Q: What does ωB97M-V without VV10//ωB97X-D3(BJ) give for gaseous Ge(NHMe)(NEtMe) (name: (ethylmethylamido)(methylamido)germanium) (remark: not checked against measurements)?
A: The mean static electronic polarisability is 15.4 Å^3.

Task: estimate the rev-vdW-DF2 result for TiI(ads) on TiSi₂(111) (C54 phase, Si termination) with a precoverage of 8.8 Si/nm² (simulation cell of 1.36 nm² in the surface plane).
Answer: minimum bond length from adsorbed-species titanium to surface silicon 2.45 angstrom, shortest bond between an Ti atom of the adsorbate and an Ti atom of the surface 3.18 angstrom and intra-adsorbate Ti–I bond length 2.59 angstrom

Task: estimate the RPBE result for a single Cu adatom on Co(0001).
Answer: shortest distance to an Co atom at the transition state of the lowest-barrier hop 2.38 angstrom, transition-state height above the clean surface's topmost atom, for the lowest-barrier hop 1.96 angstrom, net Bader charge at the saddle point of the lowest-energy hopping path 0.01 e and abs(m_s) of the adatom from Hirshfeld partitioning, saddle point of the lowest-barrier hop 0.06 Bohr magnetons

Task: estimate the RPBE//r2SCAN+rVV10 result for the reaction HF(g) → HF(surface, split or whole) on β-Si₃N₄(0001) surface bearing 6.0 NH₂ and 6.0 NH per nm², with 1.3 HF per nm² adsorbed (lateral cell area of 1.50 nm²) (remark: not checked against measurements).
Answer: integral reaction energy at this coverage, averaged from zero coverage -0.86 eV and mean ΔE_rxn from 0.7 nm⁻² up to this coverage -1.08 eV

Task: estimate the HSE06 on r2SCAN geometries result for an In atom (with a share of the trapped electrons; neighbours O at 2.11, 2.19, 2.30 and 2.46 Å; nearest metal In at 2.93 Å; 3.68 Å from the defect) at interstitial H (charge -1; as a hydroxyl; nearest metals Ga at 2.3 Å, In at 2.5 Å, In at 2.7 Å, In at 2.7 Å and In at 2.9 Å) in amorphous indium-gallium oxide (1:1 In:Ga) (remark: such values missed their lab check, which had only other elements; a learned potential made the glass; metals trap two of the electrons, and in HSE06 such forms are almost never as stable as charge +1).
Answer: C_Q(¹¹⁵In) -333 MHz and quadrupolar asymmetry 0.69

Q: What does transition-state theory on rev-vdW-DF2//r2SCAN+rVV10 give for tetrakis(dimethylamido)hafnium adsorbed on a full inhibitor layer of butanethiol (bound by BuSH → C4H9S* + ½ H2; 6.1 per nm²), less one molecule per cell, on bare copper(111) (1.48 nm² supercell, gas pressure 10 Pa) (remark: not checked against measurements; with estimated vibrations)?
A: The log10 of the equilibrium fractional coverage of the molecular (non-dissociated) precursor state at 250 °C, ignoring its reactions is -10.4.

Task: estimate the ωB97M-V/SMD//B3LYP-D4 result for the aqueous oxidation of the Si-H bond of Si(SiH3)(NH2)(OH)-H (a cluster model of silicon with nitrogen) by H2O2 (3 further explicit waters, etchant at 1 mol/L, multistep oxidation) (remark: this method missed its lab check).
Answer: G(reactant complex) − G(separated reactants) at 25 °C 33.5 kJ/mol, ΔG_TS1 referenced to the separate reactants (Si–O bond making and H transfer, T = 25 °C) 59.8 kJ/mol, relative free energy ΔG of the adduct IM1 at 25 °C (separated reactants taken as zero) 55.8 kJ/mol, ΔG‡ of TS2 (3 H transfers) measured from the separated reactants at 25 °C 63.2 kJ/mol, relative Gibbs energy of the adduct INT2 (25 °C, separated reactants as zero) -13.4 kJ/mol and ΔG(separated reactants → product complex) at 25 °C -429.2 kJ/mol

Task: estimate the RPBE//r2SCAN+rVV10 result for the reaction HF(g) → F(surface) + 1/2 H2(g) on initially bare W(110), after adsorbing 14.2 F per nm² (0.85 nm² cell) (remark: r2SCAN+rVV10 missed its lab check).
Answer: integral reaction energy at this coverage, averaged from zero coverage -0.72 eV